{"compound": "Pt3PdFe4", "space_group": "P4mm", "method": "r²SCAN", "formation energy from the elements [eV per atom]": -0.3}
{"compound": "ZrV3", "space_group": "P4/nmm", "method": "SevenNet-l3i5 (machine-learned potential)", "formation energy from the elements [eV per atom]": 0.1}
{"compound": "Pb3SnS3Te", "space_group": "Amm2", "method": "GGA-PBEsol", "formation energy from the elements [eV per atom]": -0.5}
{"compound": "Bi2SnTeSe4", "space_group": "P1", "method": "GGA-PBEsol", "formation energy from the elements [eV per atom]": -0.2}
{"compound": "Pb3HgSe4", "space_group": "P1", "method": "HSE", "remark": "doubtful: it includes the strain energy of another functional's geometry", "formation energy from the elements [eV per atom]": -0.5}
{"compound": "Y4Ni2ZnGa", "space_group": "R-3m", "method": "r²SCAN", "formation energy from the elements [eV per atom]": -0.4}
{"compound": "Pb5SSe2Te2", "space_group": "R3m", "method": "TM", "remark": "doubtful: it includes the strain energy of another functional's geometry", "formation energy from the elements [eV per atom]": -0.5}
{"compound": "AgSbF4", "space_group": "P4/mmm", "method": "PET-MAD-S 1.6+D3(BJ) (machine-learned potential)", "formation energy from the elements [eV per atom]": -2.0}